Calculated properties

pair of neutral Ar and Os atoms in vacuum, lowest potential curve found, separated-atom asymptote set to zero by scalar-relativistic Hartree-Fock (remark: not checked against measurements) -> energy relative to the separated atoms at R = 0.3 Å 7912.8 eV, energy relative to the separated atoms at R = 0.35 Å 5299.6 eV, energy relative to the separated atoms at R = 0.4 Å 3661.2 eV, energy relative to the separated atoms at R = 0.45 Å 2577.2 eV, energy relative to the separated atoms at R = 0.5 Å 1855.4 eV, energy relative to the separated atoms at R = 0.6 Å 1030.9 eV